First-principles data

Task: estimate the PBEsol result for lithium auride (R-3m).
Answer: average DOS within approximately ±0.2 eV of the Fermi level 0.298 states/eV per atom, Fermi velocity averaged over the Fermi surface 9.887 10⁵ m/s and energy relative to the CsCl-type phase 121.1 meV atom⁻¹

Q: What does r²SCAN give for GeSi3C3Sn (P3m1)?
A: The average DOS within approximately ±0.2 eV of the Fermi level is 0.157 states/eV per atom.

Task: estimate the r²SCAN result for Cu2TlS2 (I4/mmm).
Answer: average DOS within approximately ±0.2 eV of the Fermi level 0.588 states/eV per atom

Task: estimate the AM05 result for NbWCo4 (F-43m) (uniaxial strain ∥ [001]: +3%).
Answer: average DOS within approximately ±0.2 eV of the Fermi level 1.713 states/eV per atom

Q: What does r²SCAN give for dicopper sulfide (F-43m) (cell parameters taken from Cu2Se) (remark: doubtful)?
A: The average DOS within approximately ±0.2 eV of the Fermi level is 0.073 states/eV per atom.

Task: estimate the PBE result for W4N3 (I4/mmm) (at p = 4 GPa).
Answer: average DOS within approximately ±0.2 eV of the Fermi level 0.687 states/eV per atom

Q: What does PBE give for Pd2Co2GeSi (P-6m2) (remark: not the ground state)?
A: The average DOS within approximately ±0.2 eV of the Fermi level is 0.729 states/eV per atom, the spin polarization P close to the Fermi level is -36.85 % and the highest spin magnetic moment among all atomic sites is 1.201 μ_B.

Task: estimate the r²SCAN+rVV10 result for Cr2PSi (P-6m2).
Answer: average DOS within approximately ±0.2 eV of the Fermi level 0.516 states/eV per atom and Fermi velocity averaged over the Fermi surface 2.754 10⁵ m/s

Task: estimate the PBE result for LaVO3 (Imma).
Answer: average DOS within approximately ±0.2 eV of the Fermi level 0.550 states/eV per atom, spin polarization P close to the Fermi level 98.85 % and highest spin magnetic moment among all atomic sites 1.736 μ_B
Experimentally, LaVO3 (distorted perovskite) has an ordered moment of 1.3 μB (for V, 4.2 K, neutron diffraction).

Q: What does r²SCAN give for CdCuO2 (P4/mmm)?
A: The average DOS within approximately ±0.2 eV of the Fermi level is 0.176 states/eV per atom and the Fermi velocity averaged over the Fermi surface is 6.555 10⁵ m/s.

Task: estimate the PBEsol result for HgPbO3 (R32) ((0001) plane strained biaxially by +2%, remaining dimensions unchanged) (remark: doubtful).
Answer: average DOS within approximately ±0.2 eV of the Fermi level 0.175 states/eV per atom

Task: estimate the r²SCAN result for RuCo4Ni2 (Cm).
Answer: average DOS within approximately ±0.2 eV of the Fermi level 0.962 states/eV per atom, spin polarization P close to the Fermi level -58.82 % and highest spin magnetic moment among all atomic sites 1.939 μ_B